Calculated properties

Within DFT (r2SCAN), Cl1 Na1 (Fm-3m) (under [111] uniaxial tensile stress) (remark: past the first instability in r2SCAN) is found to have an interatomic distance of the most elongated Na-Cl neighbor pair at 37.5% strain in tension of 3.146 Å, an interatomic distance of the most elongated Na-Cl neighbor pair at 40% strain in tension of 3.181 Å, an interatomic distance of the most elongated Na-Cl neighbor pair at 42.5% strain in tension of 3.215 Å, an interatomic distance of the most elongated Na-Cl neighbor pair at 45% strain in tension of 3.252 Å, an interatomic distance of the most elongated Na-Cl neighbor pair at 47.5% strain in tension of 3.290 Å and an interatomic distance of the most elongated Na-Cl neighbor pair at 50% strain in tension of 3.328 Å.